DFT results

Mo2AsP (space group Pmc21) was studied in optPBE-vdW, where its heat of formation equals -0.33 eV atom⁻¹.
The neutral point defect N_i in ScTaFe4 (space group F-43m) (24-atom cell, μ_i = μ_i(pure element)) was studied in r2SCAN+rVV10 (remark: doubtful: it includes the strain energy of another functional's geometry), where its defect formation energy equals -0.35 eV.